Calculated properties

We ran r²SCAN with HSE06 band edges on a Ru_Y center in YAG (Y3Al5O12) [No. 230] (remark: the carriers may be the host's own; a charge may not be stable) and found that its upper limit of the stable charge-state range is 3 e.
We ran r²SCAN molecular dynamics on the recoil ejection of SiF from the surface of β-Si3N4(0001) with 6.0 F and 6.0 NH per nm² (whole SiF group kicked along the outward surface normal, 3 Si–N bonds to the surface, group's Si atom 1.28 Å below the topmost atom, 1.50 nm² cell, 0 K) (remark: not checked against measurements; the threshold for a recoil of one of its atoms alone could be quite different) and found that its threshold recoil energy (at which the Si leaves as SiF(NH)) is 21.3 eV.
When N_C-S_C in diamond (C) (charge state +1, C_3v symmetry) is calculated with PBEsol at r²SCAN's lattice, the interatomic distance d_N–C from the defect N, averaged over 3 adjacent C atoms is 1.445 Å and the interatomic distance d_S–C from the defect S, averaged over 3 adjacent C atoms is 1.681 Å.
We ran r2SCAN on one added water molecule (whole or as two hydroxyls) in amorphous In-Ga oxide (In:Ga = 1:2) (at a site beside a void where it rests at charge 0 as two hydroxyls, with O bonded to Ga at 1.85 Å, Ga at 1.87 Å, and O bonded to In at 2.18 Å, In at 2.22 Å, Ga at 2.25 Å, Fermi level at the conduction band minimum, against water vapour) (remark: a learned potential made the glass; not checked against measurements, and a related check on crystals missed; without dispersion; one site in one model) and found that its E_form, charge state 0 is -0.58 eV.